r²SCAN predicts that TaCoAs (P-62m) has a mean Bader charge (Ta) of 1.26 e, a mean Bader charge (Co) of -0.20 e and a mean Bader charge (As) of -1.06 e. r²SCAN predicts that Au2Ga2Pd3 (C2/m, No. 12) has a shear modulus of 30.1 GPa, a Young's modulus of 83.7 GPa, a Poisson ratio of 0.39, a density of 12.6 g/cm³, a hydrostatic bulk modulus of 121 GPa and a universal anisotropy index of 3.7. r²SCAN predicts that AuIn3Pt12 (P4/mmm, No. 123) has an interband ε2 (3 eV) of 13 and an interband ε2 (5 eV) of 5.9. r2SCAN+rVV10 gives C5H11N2O5P (P-1, No. 2) an electron density of states mass of 5.5 m_e, an effective density of conduction states at 300 K of 3.2e+20 per cm³, a distance to the next conduction band of 0.14 eV, a hole mass of 5.1 m_e, a hole density of states mass of 6.3 m_e and an effective density of valence states at 300 K of 4e+20 per cm³. r²SCAN predicts that K2TiH2F8 (P21/c) has a mean Bader basin volume (K) of 19.3 Å³, a mean Bader basin volume (Ti) of 6.5 Å³, a mean Bader basin volume (H) of 1.0 Å³ and a mean Bader basin volume (F) of 16.5 Å³. r2SCAN+U predicts that F5Mn6O7 (P1, No. 1) has an energy above hull of 28 meV/atom and a density of 4.51 g/cm³. r²SCAN gives LaNbO6Te (P-1, No. 2) an elastic constant (C24) of 5.6 GPa, an elastic constant (C25) of 2.7 GPa, an elastic constant (C26) of -6.0 GPa, an elastic constant (C34) of 7.5 GPa, an elastic constant (C35) of -5.8 GPa and an elastic constant (C36) of -7.6 GPa. r2SCAN+rVV10 gives Bi2Cs3 (C2/c, No. 15) an interband ε2 (3 eV) of 10 and an interband ε2 (5 eV) of 4.5. r²SCAN gives In3Mg2Sn4 (C2/m, No. 12) a states at Fermi level with spin-orbit coupling of 0.34 per eV per atom. r²SCAN gives BaHo2O5Zn (Pnma, No. 62) a mean Bader basin volume (Ba) of 22.6 Å³, a mean Bader basin volume (Ho) of 12.6 Å³, a mean Bader basin volume (Zn) of 9.3 Å³ and a mean Bader basin volume (O) of 13.1 Å³. r2SCAN+U gives F6Fr2KNi (I4/mmm, No. 139) a sizes of spin moments (with spin-orbit coupling, Ni) of 0.91 μB and a net spin moment (with spin-orbit coupling) of 1.00 μB per formula unit. HSE06 gives K3Bi2InS6 (C2/m) a theoretical least direct gap of 2.53 eV, a theoretical band gap with spin-orbit coupling of 1.94 eV and a theoretical least direct gap with spin-orbit coupling of 1.99 eV. r²SCAN gives TiVGa (P4/nmm) a mean Bader charge (V) of 0.40 e and a mean Bader charge (Ga) of -1.01 e. r²SCAN gives Ag2RuO4 (C2/m) a bulk modulus of 112 GPa. r²SCAN gives La4CuAl3 (P4/mmm) an electrons per atom (filled shells, Al 3p) of 1.9 and a band centre from the Fermi level (filled shells, Al 3p) of -1.40 eV. r²SCAN gives BiSbO4 (Cmcm) a field gradient Vzz (Bi) of -27.8 ×10²¹ V/m², a field gradient's asymmetry (Bi) of 0.32, a quadrupole coupling size (Bi) of 284 MHz, a highest NQR line (Bi) of 46.9 MHz, a field gradient Vzz (Sb) of 3.45 ×10²¹ V/m² and a field gradient's asymmetry (Sb) of 0.62. r²SCAN gives CCoZr (P-62m, No. 189) a nearest neighbours (Co–C) of 2.18 Å and a nearest neighbours (Zr–C) of 2.45 Å. r2SCAN+rVV10 gives Cs2LiNbS4 (P-1, No. 2) an electron effective mass of 2.30 electron masses. r²SCAN predicts that GaLi2Mo4O16Rb3 (I-42d, No. 122) has a quadrupole coupling size (Ga) of 6.17 MHz, a highest NQR line (Ga) of 3.09 MHz, a field gradient Vzz (Mo) of 2.24 ×10²¹ V/m², a field gradient's asymmetry (Mo) of 0.75, a quadrupole coupling size (Mo) of 1.19 MHz and a highest NQR line (Mo) of 0.328 MHz. r²SCAN gives Mg3RhZn (Pmmn, No. 59) a mean Bader basin volume (Mg) of 7.2 Å³, a mean Bader basin volume (Rh) of 37.7 Å³ and a mean Bader basin volume (Zn) of 31.1 Å³. HSE06 gives sanguite (potassium trichlorocuprate(II)) a theoretical least direct gap of 3.00 eV. HSE06 gives Ag3Br2F6Hg (C2/m, No. 12) a theoretical band gap of 1.43 eV. r2SCAN+rVV10 gives zinc tungsten oxide (C2/c, No. 15) a mean Bader basin volume (Zn) of 9.8 Å³, a mean Bader basin volume (W) of 9.1 Å³ and a mean Bader basin volume (O) of 12.9 Å³. r2SCAN+U+rVV10 predicts that Br6CsUV (P312, No. 149) has a site moments (U) of 2.77 μB and a site moments (V) of 2.60 μB.